Calculated properties

Na-substituted CdTe (F-43m, 1.56% Na occupancy on the Cd site, 2.3×10²⁰ cm⁻³) (neutral dopants in a periodic supercell, lattice constants fixed at the undoped r2SCAN+rVV10 values, without SOC) was studied in LAK on r²SCAN geometries (remark: not checked against measurements), where its VBM position above E_F equals 0.076 eV and its depth of the Fermi level below the CBM equals 1.499 eV.
Within LAK on r²SCAN geometries, GaAlAs2 (P-4m2) with Mg on 6.25% of the Ga sites (6.8×10²⁰ cm⁻³) (ordered alloy, periodic array of neutral dopants, at the undoped r2SCAN lattice, no spin-orbit coupling) (remark: not checked against measurements) is found to have an E_V − E_F (undoped host with the same number of holes in jellium) of 0.185 eV.
SiGe (space group F-43m) doped with Zn to 1.5×10²¹ cm⁻³ (6.25% substitution of Ge) (ordered alloy supercell, periodic charge-neutral doping, pristine r2SCAN lattice constants, SOC not included) was studied in DFT (r2SCAN) (remark: not checked against measurements), where its E_V − E_F (undoped host with the same number of holes in jellium) equals 0.668 eV.
Within r²SCAN on r²SCAN+rVV10 geometries, 2H-MoTe2 (P63/mmc) with V on 12.5% of the Mo sites (1.6×10²¹ cm⁻³) (bulk layered crystal, periodic array of neutral dopants, at the undoped r2SCAN+rVV10 lattice, no spin-orbit coupling) (remark: not checked against measurements; the sampled k-points may miss some valleys) is found to have an E_V − E_F (undoped host with the same number of holes in jellium) of 0.228 eV.